compound, space group, system, functional, remark, result
Mg17Tl6Al6, C2, "neutral vacancy on the Mg sublattice (site 2 of 9), relative to the pure elements, supercell of 29 atoms", PET-OMat-S (machine-learned potential), -, E_f 0.21 eV
Ag3In2Sn, P4/mmm, "Pb substituting for In, 1 in 8", DFT (PBEsol), doubtful, ΔE_sub 0.34 eV
ordered SnSe0.375S0.625, Cm, -, rev-vdW-DF2, -, average volume per atom 25.7 Å³ per atom
YGa2AlN4, P2/m, -, DFT (PBE), -, electron band mass 0.15 m_0
Nb2MoSi6, C222, -, DFT (PBEsol), -, mean density of states in a window of roughly ±0.4 eV centred on EF 0.324 states/eV per atom
6H-ZnS, -, "neutral vacancy on the Zn sublattice (site 3 of 3), zinc-rich, 36 atoms/cell", DFT-LDA, doubtful: it includes the strain energy of another functional's geometry, E_f 4.25 eV
TiNiCu, I4mm, -, DFT (PBE), -, mean density of states in a window of roughly ±0.4 eV centred on EF 0.517 states/eV per atom
CoCu, P63/mmc, -, SevenNet-0 (machine-learned potential), -, lowest ω_opt(Γ) (< 0 if imaginary) 71.28 cm⁻¹
Au2Al, -, "(001) film, ca. 9 Å thick, outermost gold exchanged for gallium", revPBE, -, mean density of states in a window of roughly ±0.2 eV centred on EF 0.334 states/eV per atom
B20 NiSi, P213, "(001) surface, 9.0 Å film", DFT (PBEsol), doubtful: it includes the strain energy of another functional's geometry, surface energy γ 1.16 J/m^2
Ga2Al3As5, Cm, "(11-20) surface, 6.0 Å film", DFT (r2SCAN), -, conduction band minimum below the vacuum level 4.89 eV
La2PtAuAl6, Cm, -, MACE-MPA-0 (machine-learned potential), without LO-TO splitting, highest-frequency Γ mode without LO–TO splitting 334 cm⁻¹
CsCl-type MnV, -, "(110) facet, d_slab = 12.1 Å", DFT (PBEsol), doubtful, vacuum work function 4.84 eV
ordered Sn0.25Ge0.125Si0.625, R3m, -, DFT (PBE), -, mean density of states in a window of roughly ±0.4 eV centred on EF 0.065 states/eV per atom; G_VRH 46.35 GPa; VRH Young's modulus 112.1 GPa; elastic modulus C11 129.6 GPa; elastic modulus C12 33.13 GPa; elastic modulus C13 27.00 GPa
BaSrHfTiO6, Pmmm, -, SevenNet-0+D3(BJ) (machine-learned potential), doubtful: the cell and its end members may not have kept one structure, ΔE_mix vs. Amm2 BaSrTi2O6 and Amm2 BaSrHf2O6 12.99 meV/atom
WSiC2, R3m, "Sb substituting for Si, 1 in 7", DFT-LDA, -, mean density of states in a window of roughly ±0.4 eV centred on EF 0.434 states/eV per atom